First-principles data

Calculations on initially bare α-MoO3(010), after adsorbing 7.0 HF per nm² (1.29 nm² cell) with r²SCAN+rVV10 (remark: a rebuilt layer, which a real surface needn't reach; from a provisional projection; the slab may be too thin) yield a ⟨ICOHP⟩ of F–Mo bonds, added F bound to 1 Mo of -5.48 eV and a mean F-Mo bond order (ICOBI) for added F bonded to 1 Mo of 0.69.